Simulation summary

the gas-phase dissociation SbMe2(NiPr2) → SbMe(NiPr2) + CH3 / r2SCAN-D4//ωB97X-D3(BJ) (remark: not checked against measurements) / ΔE_diss(0 K): 2.20 eV